1. HgMg$_{2}$S$_{2}$Se (space group P3m1, trigonal), Se-site Bi, substituted fraction x = 1/4: SevenNet-0 (machine-learned potential) energy of substitution 1.5 eV
2. YN (space group P6$_{3}$/mmc, hexagonal), N-site Si, substituted fraction x = 1/24: DFT (PBEsol) energy of substitution 5.7 eV